- first transition structure for solution-phase (water) scission of the Ti–N linkage of Ti(OH)3–NHTi(OH)3, a cluster model of an oxidised titanium nitride surface, by HBr, 3 further explicit waters, etchant at 1 mol/L, its parts already together, a path on which the metal first binds the new group; at this point: Ti-Br forms: ωB97M-V/SMD//B3LYP-D4 Wiberg bond order (WBO) of the forming titanium–bromine bond 0.10